First-principles data

formula	functional	remark	reaction enthalpy at 298 K [kJ/mol]
gas-phase reaction Al(C2H5)2Br → Al(C2H5)Br + C2H5	optB88-vdW//PBE0-D3(BJ)	not checked against measurements	293.8